Relaxed structures from a DFT study of a free-standing (111) film of 5 cation layers cut from cubic (Fm-3m) ZrO2; with 2 × (O replaced by 2 F) on each face per 45 Å² cell

They can include metastable forms, forms that only their symmetry keeps from distorting, and reference structures, such as a clean host or a free molecule. Many lattices were held, and may come from another functional. Learned potentials proposed many of the starting structures, and made any amorphous part.

A film (8 F, 36 O and 20 Zr atoms), relaxed in r2SCAN+rVV10:
64
Lattice="7.1838 0 0 3.5919 6.2214 0 0 0 30.5" pbc="T T F"
F 3.752 2.164 6.997
F 9.14 5.274 6.996
F 5.964 1.366 8.168
F 4.168 4.477 8.168
O 1.856 1.069 8.602
O 7.244 4.179 8.602
Zr 3.772 2.175 8.885
Zr 9.16 5.285 8.885
Zr 7.504 2.256 9.264
Zr 5.708 5.366 9.264
O 4.053 0.263 9.62
O 2.257 3.374 9.62
O 5.349 3.086 10.018
O 10.737 6.196 10.018
O 7.557 2.286 11.262
O 5.761 5.397 11.262
O 3.527 2.033 11.657
O 8.915 5.144 11.657
Zr 0.063 0.034 12.073
Zr 5.451 3.144 12.073
Zr 3.756 0.092 12.302
Zr 1.96 3.203 12.302
O 5.689 1.208 12.756
O 3.894 4.319 12.756
O 1.652 0.951 13.115
O 7.04 4.062 13.115
O 3.833 0.136 14.33
O 2.037 3.246 14.33
O 5.204 3.001 14.683
O 10.592 6.112 14.683
Zr 1.748 1.007 15.158
Zr 7.136 4.117 15.158
Zr 5.427 1.057 15.342
Zr 3.631 4.167 15.342
O 7.36 2.172 15.817
O 5.564 5.283 15.817
O 3.343 1.927 16.17
O 8.731 5.037 16.17
O 5.524 1.111 17.386
O 3.728 4.222 17.386
O 1.486 0.855 17.744
O 6.874 3.965 17.744
Zr 3.42 1.971 18.199
Zr 8.808 5.082 18.199
Zr 7.112 2.029 18.427
Zr 5.317 5.14 18.427
O 3.648 0.029 18.843
O 1.852 3.14 18.843
O 5.007 2.887 19.238
O 10.395 5.998 19.238
O 7.214 2.088 20.482
O 5.418 5.198 20.482
O 3.123 1.8 20.88
O 8.511 4.91 20.88
Zr 5.06 2.918 21.236
Zr 10.448 6.028 21.236
Zr 8.791 2.999 21.615
Zr 6.995 6.109 21.615
O 5.319 0.994 21.898
O 3.523 4.105 21.898
F 1.211 0.696 22.332
F 6.599 3.807 22.332
F 8.811 3.01 23.503
F 7.015 6.121 23.504

A film (8 F, 36 O and 20 Zr atoms), relaxed in r2SCAN+rVV10:
64
Lattice="7.1838 0 0 3.5919 6.2214 0 0 0 30.3" pbc="T T F"
F 9.153 4.738 7.023
F 7.423 1.814 7.134
F 2.362 0.476 8.115
O 5.252 0.834 8.484
F 3.727 4.069 8.543
O 7.112 4.151 8.595
Zr 8.899 5.073 8.883
Zr 7.064 2.019 8.977
Zr 3.642 1.844 9.361
Zr 5.477 5.042 9.365
O 1.795 2.644 9.625
O 0.244 0.112 9.878
O 5.362 2.911 9.888
O 7.12 6.195 10.191
O 9.184 4.843 11.106
O 5.361 4.905 11.39
O 3.598 2.157 11.521
O 7.181 2.146 11.56
Zr 3.573 6.139 11.998
Zr 1.791 3.066 12.143
Zr 5.417 2.986 12.188
Zr 7.13 6.168 12.252
O 5.386 0.74 12.746
O 1.778 0.793 12.781
O 7.251 4.269 13.017
O 3.567 4.292 13.059
O 5.413 2.874 14.244
O 1.793 2.887 14.253
O 3.603 0.176 14.528
O 7.172 0.184 14.596
Zr 3.612 4.153 15.116
Zr 7.194 4.15 15.124
Zr 1.789 1.02 15.18
Zr 5.391 1.023 15.172
O 5.413 4.989 15.7
O 8.982 4.997 15.769
O 3.605 2.286 16.044
O 7.17 2.299 16.052
O 1.832 0.881 17.237
O 5.333 0.904 17.279
O 3.623 4.381 17.516
O 7.197 4.432 17.551
Zr 9.046 5.227 18.044
Zr 7.167 2.188 18.108
Zr 3.609 2.107 18.155
Zr 5.419 5.255 18.299
O 5.403 3.027 18.737
O 1.802 3.015 18.776
O 7.222 0.269 18.907
O 3.399 0.33 19.192
O 9.056 5.199 20.105
O 7.22 2.264 20.41
O 5.154 5.061 20.419
O 3.603 2.529 20.675
Zr 7.105 0.132 20.932
Zr 8.941 3.33 20.937
Zr 5.519 3.156 21.322
Zr 3.683 0.103 21.417
O 5.471 1.023 21.703
F 1.67 1.104 21.757
O 7.331 4.341 21.815
F 3.036 4.699 22.184
F 5.16 3.361 23.165
F 3.429 0.439 23.277

A film (8 F, 36 O and 20 Zr atoms), relaxed in r2SCAN+rVV10:
64
Lattice="7.1838 0 0 3.5919 6.2214 0 0 0 30.5" pbc="T T F"
F 3.595 1.898 7.011
F 7.186 1.898 7.011
F 1.799 0.384 8.181
F 5.391 0.384 8.181
O 3.595 4.087 8.612
O 7.187 4.087 8.612
Zr 3.595 1.876 8.9
Zr 7.187 1.876 8.9
Zr 5.391 4.826 9.273
Zr 8.983 4.826 9.273
O 1.799 2.589 9.635
O 5.391 2.589 9.635
O 3.595 0.052 10.028
O 7.187 0.052 10.028
O 5.391 4.764 11.271
O 8.983 4.764 11.271
O 3.595 2.153 11.662
O 7.187 2.153 11.662
Zr 3.595 6.153 12.084
Zr 7.187 6.153 12.084
Zr 1.799 2.928 12.304
Zr 5.39 2.928 12.304
O 1.799 0.695 12.765
O 5.391 0.695 12.765
O 3.595 4.316 13.118
O 7.187 4.316 13.118
O 1.799 2.838 14.333
O 5.391 2.838 14.333
O 3.595 0.213 14.681
O 7.187 0.213 14.681
Zr 3.595 4.202 15.162
Zr 7.187 4.203 15.162
Zr 1.799 0.994 15.337
Zr 5.391 0.994 15.337
O 5.391 4.984 15.819
O 8.983 4.984 15.819
O 3.595 2.359 16.167
O 7.187 2.359 16.167
O 1.8 0.881 17.382
O 5.392 0.881 17.382
O 3.595 4.501 17.735
O 7.187 4.501 17.735
Zr 3.595 2.269 18.196
Zr 7.187 2.269 18.196
Zr 5.391 5.265 18.416
Zr 8.983 5.265 18.416
O 1.799 3.044 18.838
O 5.391 3.044 18.838
O 3.596 0.433 19.229
O 7.187 0.433 19.229
O 5.392 5.145 20.472
O 8.983 5.145 20.472
O 3.596 2.608 20.865
O 7.187 2.608 20.865
Zr 3.596 0.37 21.227
Zr 7.188 0.37 21.227
Zr 5.392 3.321 21.6
Zr 8.983 3.321 21.6
O 1.8 1.11 21.887
O 5.392 1.11 21.887
F 3.596 4.813 22.319
F 7.188 4.813 22.319
F 5.392 3.298 23.489
F 8.984 3.298 23.489
